Simulation summary

1. bilayer of H-MoSTe (S-Mo-Te from the bottom) on H-MoSTe (Te-Mo-S from the bottom) in AbA AcA stacking, stacking listed bottom to top, anions in uppercase: r2SCAN+rVV10 (remark: not checked against measurements) relative stacking energy (AbA BaB set to zero) 74.62 meV per unit cell, d$_{int}$ (distance between the layers' facing atomic planes) 3.640 Å